Simulation summary

Crystal, Symmetry, Theory, Result
ZrPd6Au2, C2/m, EAM (force field), shear modulus (VRH average) 29.59 GPa; modulus of elasticity (Hill average) 83.60 GPa; Poisson's ratio (Hill) 0.412; polycrystalline longitudinal sound velocity 3.954 km s⁻¹; shear sound speed (polycrystalline) 1.526 km s⁻¹; ΘD (elastic) 203.1 K
AlRh2Mo, "P4/mmm, tetragonal", MACE-MPA-0 (machine-learned potential), shear modulus (VRH average) 126.4 GPa; modulus of elasticity (Hill average) 323.5 GPa; C11 434.8 GPa; C12 128.3 GPa; C13 178.8 GPa; C33 360.0 GPa
Rb4K8SbAsBi2, "Imm2, orthorhombic", MACE-MPA-0+D3(BJ) (machine-learned potential), "shear modulus (VRH average) 5.41 GPa; modulus of elasticity (Hill average) 14.10 GPa; maximum phonon frequency at Γ (simulation cell) 144.5 1/cm; E_mix (ref. Rb2K4SbBi and Rb2K4AsBi, both P-6m2) -0.807 meV atom⁻¹; Poisson's ratio (Hill) 0.303; polycrystalline longitudinal sound velocity 2.497 km s⁻¹"
AlGa4InAs2N4, "P1, triclinic", PET-MAD-S 1.6 (machine-learned potential), "shear modulus (VRH average) 67.59 GPa; modulus of elasticity (Hill average) 172.9 GPa; maximum phonon frequency at Γ (simulation cell) 697.1 1/cm; E_mix (ref. InGa4AlN6 and InGa4AlAs6, both P3) 159.4 meV atom⁻¹; Poisson's ratio (Hill) 0.279; polycrystalline longitudinal sound velocity 6.141 km s⁻¹"
InAl4P5, Cm, PET-OMAD-S+D3(BJ) (machine-learned potential), shear modulus (VRH average) 38.86 GPa; modulus of elasticity (Hill average) 101.0 GPa; Poisson's ratio (Hill) 0.299; empirically predicted hardness HV 5.868 GPa
Cu4Ni5, "I4/mmm, tetragonal", MACE-MPA-0 (machine-learned potential), shear modulus (VRH average) 68.86 GPa; modulus of elasticity (Hill average) 180.9 GPa; C11 281.1 GPa; C12 68.47 GPa; C13 138.7 GPa; C33 202.6 GPa
Cd4AsSe2I, "I-4, tetragonal", PET-OMat-S (machine-learned potential), shear modulus (VRH average) 12.82 GPa; modulus of elasticity (Hill average) 34.42 GPa; C11 46.80 GPa; C12 31.99 GPa; C13 30.58 GPa; C33 48.23 GPa
Ag2AuPt, "C2/m, monoclinic", PET-MAD-S 1.6 (machine-learned potential), shear modulus (VRH average) 33.27 GPa; modulus of elasticity (Hill average) 91.90 GPa; Poisson's ratio (Hill) 0.381; polycrystalline longitudinal sound velocity 3.395 km s⁻¹; shear sound speed (polycrystalline) 1.489 km s⁻¹; ΘD (elastic) 195.4 K